Calculated properties

- Rh thermal ALD process [RhCl(CO)2]2/O3 on Rh(211), doses: 10 Pa for 2 s then 100 Pa for 10 s, with 5 s purges: a mean-field microkinetic model on r2SCAN+rVV10//rev-vdW-DF2 (worse than guessing on published processes) (remark: this model missed its lab check; every site acts as a step edge in the model; the model has no sink for the precursor's carbon, so any that stays limits growth; crowding rests on a rough rule; saturation is unsure, as dense layers rebuild the surface; the slab's lower magnetic state isn't used; no growth of Rh, with solid RhO2 favoured; that may be false, as this functional puts deposition too far uphill; a gap in growth may be false, as a full layer can jam in the model) net Rh growth per cycle (300 °C) 0.00 atoms/nm²